r2SCAN+rVV10 run on TaCl5/hydroxylated bixbyite In2O3(111), bridging OH density 3.4 nm⁻², molecularly adsorbed at 0.56 per nm² (remark: a bond of the surface opens) finished: d_min(Cl_ads-In_surf) = 2.71 angstrom, d_min(Ta_ads-O_surf) = 1.80 angstrom, largest Δd(Ta-Cl) on adsorption = 0.340 angstrom